Computed values

Calculations on a (1 0 0)-oriented surface of tetragonal CaZrP (calcium zirconium phosphide) (No. 129) (d_slab = 18.5 Å) with GGA-PBEsol yield a near-Fermi-level density of states (DOS, window half-width ≈ 0.2 eV) of 0.576 states/eV per atom.
With HSE06 hybrid DFT, we obtain for a (1 0 0)-oriented surface of monoclinic Ta-W-Mo compound Ta₃WMo (No. 12) (d_slab = 13.1 Å) a near-Fermi-level density of states (DOS, window half-width ≈ 0.2 eV) of 0.746 states/eV per atom.
Calculations on the (001) surface of Ca8PN4 (F-43m) (10.5 Å film) with GGA-PBEsol yield a near-Fermi-level density of states (DOS, window half-width ≈ 0.2 eV) of 0.198 states/eV per atom.
Calculations on a 2D form of rhombohedral Zr₃TaS₈ (zirconium tantalum sulfide) (No. 166) (1L) with BEEF-vdW yield a near-Fermi-level density of states (DOS, window half-width ≈ 0.2 eV) of 0.417 states/eV per atom.
Calculations on a (112̄0)-oriented surface of rhombohedral Zr₂AlN (zirconium aluminum nitride) (No. 166) (d_slab = 6.4 Å) with HSE06 hybrid DFT yield a near-Fermi-level density of states (DOS, window half-width ≈ 0.2 eV) of 0.428 states/eV per atom.
With GGA-PBEsol, we obtain for a (1 1 0)-oriented surface of tetragonal MgLaSi₂ (magnesium lanthanum silicide) (No. 141) (d_slab = 7.6 Å) (remark: doubtful) a near-Fermi-level density of states (DOS, window half-width ≈ 0.2 eV) of 0.390 states/eV per atom.
Calculations on a (1 1 0)-oriented surface of tetragonal Ir-Co-Al compound Ir₄CoAl₅ (No. 123) (d_slab = 8.4 Å) with HSE12s yield a near-Fermi-level density of states (DOS, window half-width ≈ 0.2 eV) of 0.273 states/eV per atom and a spin polarization near the Fermi level of 15.23 %.
Calculations on WMo2Ru3 (P-6m2) with HSE06 hybrid DFT yield a near-Fermi-level density of states (DOS, window half-width ≈ 0.2 eV) of 0.636 states/eV per atom.
Calculations on a (1 0 0)-oriented surface of tetragonal Cu1 Eu1 O1 Se1 (No. 129) (d_slab = 5.9 Å) with BEEF-vdW yield a near-Fermi-level density of states (DOS, window half-width ≈ 0.2 eV) of 1.446 states/eV per atom, a spin polarization near the Fermi level of 84.42 % and a maximum local spin moment of 6.277 μ_B.
Calculations on a (1 0 0)-oriented surface of tetragonal Y-Pt-Cu compound YPt₂Cu₂ (No. 139) (d_slab = 3.7 Å) with r²SCAN+SOC (remark: doubtful) yield a near-Fermi-level density of states (DOS, window half-width ≈ 0.2 eV) of 0.537 states/eV per atom.
With GGA-PBEsol, we obtain for a slab model of the (101̄0) surface of Y-Mn-Sn compound Y₆MnSn₂ (around 14 Å in thickness, indices relative to the ordered structure's axes, outermost Sn exchanged for Pb) a near-Fermi-level density of states (DOS, window half-width ≈ 0.2 eV) of 0.927 states/eV per atom and a maximum local spin moment of 2.483 μ_B.
Calculations on the (010) surface of MgPt2Si2 (C2/m) (10.3 Å film) with HSE06 hybrid DFT yield a near-Fermi-level density of states (DOS, window half-width ≈ 0.2 eV) of 0.294 states/eV per atom.